Crystal  Symmetry  Case  Functional  Result
ordered YGa1.5Al1.5N4  Pm, no. 6  -  PBEsol  average of the 4 shortest interatomic distances from the Y site 2.282 Å
MnPtTe2  Pmma, no. 51  +2% axial strain along [100] at fixed cross-section  HSE06  theoretical electronic band gap 0.00 eV
Zn4Bi2S  P4/mmm, no. 123  -  SevenNet-0 (machine-learned potential)  volume 25.3 Å3/atom
Li3Ag  Fm-3m, no. 225  -  PBEsol  N(E) within ~0.2 eV of EF 0.374 states/eV per atom; mean Fermi velocity ⟨vF⟩ 7.494 10⁵ m/s; Hill shear modulus 8.24 GPa; polycrystalline Young's modulus (Hill) 22.55 GPa; C11 30.13 GPa; C12 27.53 GPa